SrPd₂Ge (Pnma, No. 62) by DFT-r2SCAN -> Pd–Ge nearest-neighbor distance 2.57 Å, Sr–Pd nearest-neighbor distance 3.02 Å
Rh₂Pt₆Zn (C2/m, No. 12) by DFT-r2SCAN -> Pt–Zn nearest-neighbor distance 2.68 Å, shortest Pt–Pt bond length 2.71 Å, Rh–Pt nearest-neighbor distance 2.71 Å
cubic perovskite SrSiO₃ by DFT-r2SCAN -> Si–O nearest-neighbor distance 1.83 Å, Sr–O nearest-neighbor distance 2.59 Å
Sn₂OF₂ (C2/m, No. 12) by r2SCAN+rVV10 -> Sn–O nearest-neighbor distance 2.03 Å, Sn–F nearest-neighbor distance 2.21 Å
Cs(O2)4 (C2/m) by DFT-r2SCAN -> shortest O–O bond length 1.23 Å, Cs–O nearest-neighbor distance 3.28 Å
Ba₃Sr₂Ca₂In₄ (P3̄m1, No. 164) by DFT-r2SCAN -> Ca–In nearest-neighbor distance 3.33 Å, Sr–In nearest-neighbor distance 3.44 Å, Ba–In nearest-neighbor distance 3.60 Å, Ba–Ca nearest-neighbor distance 3.87 Å
Cu₃Al (P6₃/mmc, No. 194) by DFT-r2SCAN -> shortest Cu–Cu bond length 2.56 Å, Cu–Al nearest-neighbor distance 2.57 Å
CoNi₄Pd₃ (I4/mmm, No. 139) by DFT-r2SCAN -> Co–Ni nearest-neighbor distance 2.53 Å, Ni–Pd nearest-neighbor distance 2.53 Å
Rb₂K₆Au₂O (P3̄1m, No. 162) by DFT-r2SCAN -> K–O nearest-neighbor distance 2.61 Å, K–Au nearest-neighbor distance 3.43 Å, Rb–Au nearest-neighbor distance 4.19 Å
Cu₃Sc₂(SeO₃)₆ (P2₁/c, No. 14) by r2SCAN+U -> Se–O nearest-neighbor distance 1.67 Å, Cu–O nearest-neighbor distance 1.92 Å, Sc–O nearest-neighbor distance 2.05 Å
UTiI6 (C2/m) by r2SCAN+U+rVV10 -> Ti–I nearest-neighbor distance 2.91 Å, U–I nearest-neighbor distance 3.02 Å
SrCaGa4O8 (Imm2) by DFT-r2SCAN -> Ga–O nearest-neighbor distance 1.84 Å, Ca–O nearest-neighbor distance 2.37 Å, Sr–O nearest-neighbor distance 2.58 Å
Sc₃Ru₂PdGa₃ (P6̄2m, No. 189) by DFT-r2SCAN -> Pd–Ga nearest-neighbor distance 2.61 Å, Ru–Ga nearest-neighbor distance 2.62 Å, Sc–Ru nearest-neighbor distance 2.77 Å
K₂Tl₃PuO₆ (C2/m, No. 12) by DFT-r2SCAN -> Pu–O nearest-neighbor distance 1.95 Å, Tl–O nearest-neighbor distance 2.50 Å, K–O nearest-neighbor distance 2.66 Å
Ca₃InSn₃ (C2/m, No. 12) by DFT-r2SCAN -> shortest Sn–Sn bond length 2.93 Å, In–Sn nearest-neighbor distance 2.94 Å, Ca–Sn nearest-neighbor distance 3.28 Å
Sr₂Ag₄InGe₃ (P4̄m2, No. 115) by DFT-r2SCAN -> Ag–Ge nearest-neighbor distance 2.57 Å, Ag–In nearest-neighbor distance 2.77 Å, Sr–Ge nearest-neighbor distance 3.38 Å